Simulation summary

* CoAl₅ [No. 164]: PBEsol+DMFT largest screened d-shell local moment in the paramagnetic phase 0.341 μ_B, maximum equal-time d-shell moment 1.407 μ_B
* CaNiAgGe [No. 129], gallium atom occupying a germanium lattice site, 1 in 8: PBEsol+DMFT largest screened d-shell local moment in the paramagnetic phase 0.076 μ_B, maximum equal-time d-shell moment 0.978 μ_B
* KCu₂NbSe₄ [No. 6]: PBEsol+DMFT largest screened d-shell local moment in the paramagnetic phase 0.035 μ_B, maximum equal-time d-shell moment 1.678 μ_B
* ordered ZnTa₀.₅Nb₁.₅N₄ [No. 166]: PBEsol+DMFT largest screened d-shell local moment in the paramagnetic phase 0.017 μ_B, maximum equal-time d-shell moment 1.494 μ_B
* manganese [No. 225], substitutional zinc, 1 in 27: PBEsol+DMFT largest screened d-shell local moment in the paramagnetic phase 0.601 μ_B, maximum equal-time d-shell moment 2.116 μ_B
* TiCo4Au [F-43m]: PBEsol+DMFT largest screened d-shell local moment in the paramagnetic phase 0.664 μ_B, maximum equal-time d-shell moment 1.629 μ_B
* Al₉NiPt₅ [No. 146]: PBEsol+DMFT largest screened d-shell local moment in the paramagnetic phase 0.000 μ_B, maximum equal-time d-shell moment 0.946 μ_B, ratio of the quasiparticle effective mass to the band mass 1.018
* CaMn₂Bi₂ [No. 11], (010) facet, 4.0 Å film: PBEsol+DMFT (remark: not the ground state) largest screened d-shell local moment in the paramagnetic phase 3.959 μ_B, maximum equal-time d-shell moment 4.038 μ_B